DFT results

Formula  Symmetry  Case  Theory  Remark  Result
SiCH₂CHCH₂* dissociation to CH₂CHCH₂* and Si* on CoSi(100) with mixed Co/Si termination  -  -  harmonic transition-state theory on RPBE//rev-vdW-DF2  -  log10 k$_{fwd}$ (s⁻¹) at 200 °C 3.5; log10 k$_{fwd}$ (s⁻¹) at 300 °C 5.0; log10 k$_{fwd}$ (s⁻¹) at 400 °C 6.1; log10 of the reverse rate constant in s⁻¹ at 300 °C, per site at unit coverages 5.2
the reaction Ni(CH2CHCH2)(Cp)* + H* → Ni(Cp)* + CH3CHCH2* on Si-terminated NiSi2(111)  -  -  r2SCAN+rVV10//rev-vdW-DF2  the same calculation in rev-vdW-DF2 missed its lab check; only an estimate, as no saddle converged  barrier height from the separately adsorbed reactants 1.56 eV
monoclinic HfO2  P21/c  W on Hf's site, charge -2, spin 1, about C1 symmetry, nucleus: W with 6 O at 2.03 to 2.36 Å, part of the defect and with the most spin  HSE06 hybrid DFT  transition-metal guests' couplings missed their lab check; this charge is never the stable one; much of the isotropic part may be the PAW potential's error; the PAW potential made test molecules' isotropic parts too large; the orbital term is left out, and may be large; the isotropic part lacks core polarization; in a test radical the isotropic part was over 25% off the all-electron value  ¹⁸³W hyperfine tensor principal value of smallest magnitude -142 MHz; intermediate-magnitude principal value of A(¹⁸³W) -162 MHz; tungsten-183 hyperfine interaction tensor eigenvalue of greatest magnitude -164 MHz
TiO$_{2}$:Sc,Li (rutile, 1 Sc_Ti + 1 Li_i in 8 f.u.)  -  lowest-energy ordering found, stress-free lattice, symmetry P1, ideal rutile axes chosen so that a ≤ b, single domain, mechanically clamped response at 0 K  r2SCAN+rVV10 with PBEsol's Born charges and ε∞  this method missed its lab check; functionals disagree on whether it's polar; seems to include a switch that may be irreversible; the cell is polar, so this may be a frozen ferroelectric's response; undoped rutile TiO2 comes out much too soft  dielectric constant along c between fields of ±1 MV/cm 148; field-induced polarization at 1 MV/cm along c (stiffer field polarity) 10.48 μC/cm2; dielectric energy density at 1 MV/cm along the stiffer of the ±c directions 4.97 J/cm³; polarization change ΔP from 0 to 1 MV/cm along the softer of the ±c directions 15.48 μC/cm2; U$_{stored}$ (E = 1 MV/cm, E ∥ c, softer polarity) 4.94 J/cm³
pair of neutral He and Zr atoms in vacuum  -  lowest-energy electronic solution found, vs. two non-interacting atoms  scalar-relativistic Hartree-Fock  not checked against measurements  interaction potential at an internuclear distance of 0.7 Å 76.80 eV; interaction potential at an internuclear distance of 0.8 Å 49.53 eV; interaction potential at an internuclear distance of 0.9 Å 32.96 eV; interaction potential at an internuclear distance of 1 Å 22.21 eV; interaction potential at an internuclear distance of 1.1 Å 14.96 eV; interaction potential at an internuclear distance of 1.2 Å 10.03 eV
cyclo[CH2CH2CHCHCH] adsorbed on Al-terminated γ-TiAl(110)  -  -  optB88-vdW//rev-vdW-DF2  the same calculation in rev-vdW-DF2 missed its lab check  formation energy relative to CH$_{4}$(g) and H$_{2}$(g) 4.71 eV
amorphous oxide of In and Ga in the atomic ratio 1:2  -  In atom (bonded to 5 O; 2.98 Å from the defect) at interstitial H (charge -1; as a hydroxyl; nearest metals In at 2.4 Å, In at 2.7 Å, In at 2.7 Å, In at 2.8 Å and In at 3.0 Å)  r2SCAN meta-GGA  such values missed their lab check, which had only other elements; a learned potential made the glass; it may ionize in a larger cell; metals trap two of the electrons, and in HSE06 such forms are almost never as stable as charge +1; includes a lasting rearrangement of the glass  nuclear quadrupole interaction constant C_Q(¹¹⁵In) -158 MHz; asymmetry parameter of the nuclear quadrupole interaction 0.74
SiO$_{2}$(101) (α-cristobalite, 4.9 NH$_{2}$/nm²)  -  band of the antisymmetric C-H stretch of CH3 bonded to C (5 modes per cell) at the reacting site after the step N-H* + Hf(NEtMe)4 → N-Hf(NEtMe)3* + HNEtMe, supercell cross-section 1.6 nm²  rev-vdW-DF2  not checked against measurements; one of several forms of this termination; the product may have lower forms  infrared intensity per cell for polarization perpendicular to the surface 29 km/mol
polar orthorhombic (Pca21) HfO2 with In on 12.5% of the cation sites and Nb on 12.5% of the cation sites  -  stress-free, one quasi-random Hf24In4Nb4O64 cell  r2SCAN+rVV10  not checked against measurements  calculated band gap E$_{g}$ (counting any defect levels) 3.47 eV
TaNi$_{3}$  No. 11  r2SCAN-relaxed structure, a < b < c  LAK  -  Fermi velocity averaged over the Fermi surface 3.19 ×10⁵ m/s
Si  -  point defect Ti$_{Si}$, 1 × 10²⁰ neutral defects per cubic centimeter  r2SCAN + T-matrix and Boltzmann transport  this method missed its lab check  ⟨τ$_{ph}$-def⁻¹⟩ at 1 THz 0.34 ns⁻¹; ⟨τ$_{ph}$-def⁻¹⟩ at 1.5 THz 2.0 ns⁻¹; ⟨τ$_{ph}$-def⁻¹⟩ at 2 THz 9.1 ns⁻¹; ⟨τ$_{ph}$-def⁻¹⟩ at 3 THz 310 ns⁻¹; ⟨τ$_{ph}$-def⁻¹⟩ at 4 THz 210 ns⁻¹; ⟨τ$_{ph}$-def⁻¹⟩ at 6 THz 120 ns⁻¹
t-ZrO$_{2}$ (100) slab in vacuum (P42/nmc, 4 cation layers)  -  indices based on a 3.6 × 3.6 × 5.2 Å unit cell, bare surfaces  one-shot HSE06 on r2SCAN+rVV10 orbitals and geometries  not checked against measurements  E(parent bulk) − E(monoclinic P21/c bulk) 96.6 meV per cation
a-TiO$_{2}$ slab with 4.1 surface OH per nm²  -  reaction O-H* + Ru(EtCp)2 → O-Ru(EtCp)* + EtCpH (Ru(EtCp)2 = bis(ethylcyclopentadienyl)ruthenium) at a full inhibitor layer of aniline (bound by aniline + OH* → C6H6N* + H2O; 2.7 per nm²), less one molecule per cell,, simulation cell cross-section 1.46 nm²  rev-vdW-DF2//r2SCAN+rVV10  not checked against measurements; one patch of a glass that a learned potential made  final-state energy with products adsorbed, relative to reactants at infinite separation -0.28 eV
AlCl3 adsorbed on AlN(10-10), with one NH2 on each top Al and one H on each top N  -  coverage 1.08 per nm², intact  r2SCAN+rVV10  -  shortest bond length between an Al atom of the adsorbate and an N atom of the surface 1.96 Å; shortest N-H···Cl hydrogen bond length, from surface H to acceptor Cl 2.32 Å; maximum adsorption-induced Al–Cl bond length change 0.254 Å
hydroxylated α-Al2O3(1-102), with 4.1 terminal OH and 4.1 bridging OH per nm²  -  surface O atom (bonded to 4 Al; 2.3 Å below the surface's top heavy atom; one of 10 alike)  r2SCAN ΔSCF on r2SCAN+rVV10 geometries  -  O 1s binding energy (referenced to the vacuum level, calibrated to one measured line) 535.87 eV; O 1s BE shift from the substrate signal 0.05 eV; O 1s CLS in the initial-state approximation, relative to the substrate peak 0.04 eV; core-hole screening contribution to the O 1s BE shift relative to the substrate signal 0.01 eV
transition state for diffusion of B into the ferromagnetic Co(0001) surface  -  boron coverage 2.1 nm⁻², connecting the most favorable sites at most 2.15 Å and 2.15–4.3 Å beneath the surface  rev-vdW-DF2  -  vertical offset of B above the highest atoms of the clean substrate -1.92 Å; distance between B and the closest Co atom 1.76 Å; AIM atomic charge q_B 0.27 e; change in the slab's magnetic moment -2.4 μB
vanadium on W's site beside C on S's site in free-standing monolayer 2H-WS2  -  -  rev-vdW-DF2  not checked against measurements  pair binding energy (positive if bound) for neutral defects 0.08 eV
Zr  No. 194  dissolved Al  r2SCAN meta-GGA  this method missed its lab check on differences between solutes  activation energy for vacancy-mediated diffusion at equilibrium, referenced to the most stable site 3.43 eV
amorphous multicomponent oxide with In, Ga and Zn cations in a mole ratio of 1:3:2  -  Zn atom (bonded to 4 O; 2.74 Å from the defect) at an O vacancy (charge +2; the missing O was bonded to 3 Ga; nearest metals Ga at 1.9 Å, Ga at 1.9 Å, Ga at 2.4 Å, Zn at 2.7 Å and Zn at 3.1 Å)  r2SCAN meta-GGA  such values missed their lab check; a learned potential made the glass  ⁶⁷Zn quadrupolar coupling constant C_Q -22.1 MHz; asymmetry parameter of the nuclear quadrupole interaction 0.62
CuAl$_{2}$  No. 140  free-standing 1.48 nm diameter [100] nanowire, periodic Al$_{48}$Cu$_{24}$ cell of 72 atoms, current parallel to the wire, at 300 K  PBEsol on rescaled r2SCAN geometries  not checked against measurements; partly reconstructed from the ideal cut; the k-mesh may miscount a channel  ballistic conductance G with a rigid -0.2 eV shift of the Fermi level 11.6 G₀; ballistic conductance G with a rigid -0.1 eV shift of the Fermi level 12.2 G₀; ballistic conductance G with a rigid +0.1 eV shift of the Fermi level 11.3 G₀; ballistic conductance G with a rigid +0.2 eV shift of the Fermi level 10.6 G₀
Mo(C$_{6}$H$_{6}$)* → Mo* + C$_{6}$H$_{6}$* on the Mo(321) surface  -  -  harmonic transition-state theory on rev-vdW-DF2  this method missed its lab check on barriers; the barrier may be far too high, as the path may not begin at the reactant's lowest pose; DFT didn't follow the whole path  log10 k$_{fwd}$ (s⁻¹) at 200 °C 1.3; log10 k$_{fwd}$ (s⁻¹) at 300 °C 3.4; log10 k$_{fwd}$ (s⁻¹) at 400 °C 4.8; log10 of the reverse rate constant in s⁻¹ at 300 °C, per site at unit coverages 4.5
the gas-phase ligand exchange NbCl5 + SiH2Cl2 → NbHCl4 + SiHCl3  -  -  ωB97X-D3(BJ)  -  singlet TS entropy relative to isolated reactants (T = 298 K, p = 1 bar) -175.3 J/(mol K); zero-point energy correction to the activation enthalpy from separated reactants (singlet pathway) 4.3 kJ mol⁻¹
first transition state in the aqueous cleavage of the Ge-Cl bond of Ge(OH)3-Cl by acid hydrolysis with H3O⁺  -  3 further explicit waters, etchant at 1 mol/L, associative path; at this point: Ge-O forms  ωB97M-V/SMD//B3LYP-D4  -  Wiberg bond order (WBO) of the germanium–chlorine bond to the leaving group 0.84; intrinsic atomic orbital partial charge on the central germanium atom 1.62 e; IAO atomic charge on the departing Cl atom -0.35 e; WBI(Ge–O, forming) 0.11
amorphous oxide of In and Ga in the atomic ratio 2:1  -  O atom (bonded to 3 In at 2.09 to 2.17 Å), defect-free quenched configuration #1  HSE06 on r2SCAN geometries  such values missed their lab check; a learned potential made the glass  NQCC C_Q for ¹⁷O 4.02 MHz